When a zinc-on-indium substitution (site 3 of 3) in ScIn3O6 (R3) (1/12 substitution) is calculated with LDA, the lattice parameter a is 5.396 angstrom, the c-axis lattice parameter is 14.32 angstrom, the avg. dopant–NN distance (6 neighbors) is 2.109 angstrom and the change in average atomic volume is -1.064 %.
When a nitrogen-on-sulfur substitution in Cs4SnS4 (P-43m) (1/16 substitution) is calculated with PBE, the substitutional energy is 4.1 eV.
We ran PBEsol on a neutral silicon self-interstitial in ordered Ge0.5Si0.5O2 (P21) (24-atom host supercell) and found that its largest displacement magnitude among host-lattice atoms is 2.158 angstrom.
We ran PBE on the (100) facet of Fe2CoNi (I-4m2) (3.5 Å slab) and found that its electron work function is 4.2 eV.
We ran PBE on a 2D sheet of AgP2BiSe6 (remark: doubtful) and found that its E_vac − E_VBM is 5.7 eV.
We ran SevenNet-l3i5 (machine-learned potential) on a neutral tungsten-on-molybdenum antisite (site 1 of 2) in ordered W0.4Mo0.6N (P-6m2) (40 atoms per supercell, pure elements as reference) and found that its E_form is 0.5 eV.
When a 2D sheet of InSb3Se4TeS is calculated with SCAN (remark: doubtful: it includes the strain energy of another functional's geometry), the E_form is -0.3 eV/atom.
We ran HSE06@PBE on alpha-beryllium chloride and found that its theoretical largest gap near EF is 7.899 eV and its theoretical energy gap between occupied and unoccupied states is 7.899 eV.
We ran PBEsol on an iron-on-nickel substitution (next to 4 Co, 1 Ni and 6 Sn) in Co3Ni4Sn4 (P3m1) (x_Fe = 6.25%) and found that its density of states N(E) averaged over approximately EF ± 0.4 eV is 0.909 states/eV per atom, its degree of spin polarisation around EF is -10.73 %, its net μ_spin per cell is 6.074 Bohr magnetons and its largest on-site spin moment is 2.691 Bohr magnetons.
When the (110) facet of ordered Ta0.5Nb0.5C (P4/mmm) (8.9 Å slab) is calculated with PBE+SOC, the electron work function is 3.5 eV.
When a neutral tantalum self-interstitial in ilmenite-type lithium tantalate (40-atom host supercell) is calculated with PBEsol, the net μ_spin per cell is 1 Bohr magnetons and the largest on-site spin moment is 0.146 Bohr magnetons.
When neutral oxygen in an interstitial position in GaAs (gallium arsenide) (P3m1) (36-atom host supercell) is calculated with PBE0@PBE, the theoretical largest gap near EF is 2.094 eV and the theoretical energy gap between occupied and unoccupied states is 2.094 eV. When undoped GaAs (sphalerite, F-43m) is measured, the band gap is 1.43 eV (at Γ).